First-principles data

compound, space group, functional, result
Na4Pa3UN8, R-3m, DFT (r2SCAN), avg. Bader charge (Na) 0.84 e; avg. Bader charge (Pa) 2.50 e; avg. Bader charge (U) 2.35 e; avg. Bader charge (N) -1.65 e
BaPd2In5, Immm, DFT (r2SCAN), avg. Bader charge (Ba) 1.27 e; avg. Bader charge (Pd) -0.95 e; avg. Bader charge (In) 0.13 e
LaYRu2Si2, P4mm, DFT (r2SCAN), avg. Bader charge (La) 1.31 e; avg. Bader charge (Y) 1.55 e; avg. Bader charge (Ru) -1.07 e; avg. Bader charge (Si) -0.36 e
Sr2Cu4GaSi3, P-4m2, DFT (r2SCAN), avg. Bader charge (Sr) 1.35 e; avg. Bader charge (Cu) -0.39 e; avg. Bader charge (Ga) 0.01 e; avg. Bader charge (Si) -0.39 e
Ni8Ge2B3, Pmmn, DFT (r2SCAN), avg. Bader charge (Ni) 0.07 e; avg. Bader charge (Ge) 0.06 e; avg. Bader charge (B) -0.23 e
Cs2LaPuSe4, P2/m, r²SCAN+rVV10, avg. Bader charge (Cs) 0.77 e; avg. Bader charge (La) 1.85 e; avg. Bader charge (Pu) 1.76 e; avg. Bader charge (Se) -1.29 e
IrWO6, P21/c, DFT (r2SCAN), avg. Bader charge (Ir) 2.48 e; avg. Bader charge (W) 3.16 e; avg. Bader charge (O) -0.94 e
Y11Ta5O28, Pm, DFT (r2SCAN), avg. Bader charge (Y) 2.25 e; avg. Bader charge (Ta) 2.84 e; avg. Bader charge (O) -1.39 e
Sr7H12Br2, P-6, DFT (r2SCAN), avg. Bader charge (Sr) 1.51 e; avg. Bader charge (H) -0.74 e; avg. Bader charge (Br) -0.82 e
SrGaS3, P-1, DFT (r2SCAN), avg. Bader charge (Sr) 1.58 e; avg. Bader charge (Ga) 1.32 e; avg. Bader charge (S) -0.97 e
C7H5MnNO5, P21/c, r²SCAN+rVV10, avg. Bader charge (N) -1.36 e; avg. Bader charge (H) 0.32 e; avg. Bader charge (Mn) 1.60 e; avg. Bader charge (C) 0.65 e; avg. Bader charge (O) -1.28 e
ordered Ba0.5Sr0.5CuAs2, Amm2, DFT (r2SCAN), avg. Bader charge (Ba) 1.29 e; avg. Bader charge (Sr) 1.45 e; avg. Bader charge (Cu) 0.10 e; avg. Bader charge (As) -0.74 e
TlCr2Cl6, P21/m, r²SCAN+U+rVV10, avg. Bader charge (Tl) 0.79 e; avg. Bader charge (Cr) 1.55 e; avg. Bader charge (Cl) -0.65 e
Ti2MoSi, P4/mmm, DFT (r2SCAN), avg. Bader charge (Ti) 1.15 e; avg. Bader charge (Mo) -0.86 e; avg. Bader charge (Si) -1.44 e
Mg7Au, Fm-3m, DFT (r2SCAN), avg. Bader charge (Mg) 0.42 e; avg. Bader charge (Au) -2.95 e
K4U3TiO12, I4/mmm, r²SCAN+U, avg. Bader charge (K) 0.85 e; avg. Bader charge (U) 2.89 e; avg. Bader charge (Ti) 2.40 e; avg. Bader charge (O) -1.21 e